Simulation summary

Formula	Symmetry	Case	Theory	Remark	Effective mass of electrons [mₑ]
GaAl2N3	I4/mmm, no. 139	+1% uniaxial strain along [100]	DFT-PBE	-	0.45
cubic boron arsenide	-	-3% biaxial strain in the (001) plane	DFT-PBE	-	0.29
HfNiGe	F-43m, no. 216	-3.6% biaxial strain in the (001) plane	LDA (VWN)	-	0.67
CuAu-ordered GaAlN2	P-4m2	+0.8% biaxial strain in the (001) plane	DFT (LDA)	-	0.28
KRhO2	R-3m, no. 166	-	mBJ	doubtful	3.11
Mg3PbSe4	P-43m, no. 215	-	mBJ	-	0.65
KLaS2 (potassium lanthanum sulfide)	R-3m, no. 166	at 3 GPa	DFT-PBEsol	-	0.59
ScAl2N3	I-4m2	-	DFT-PBE	-	0.47